Calculated properties

With DFT (r2SCAN), we obtain for Au1 Bi2 Pd2 (#71) a CIE 1976 lightness of 82, an a* of 1, a CIELAB b* of 2 and a C* value in CIELAB color space of 2. With DFT (r2SCAN), we obtain for Co3 Ru1 Sc2 (#194) a calculated VBM–CBM gap of 0.0 eV.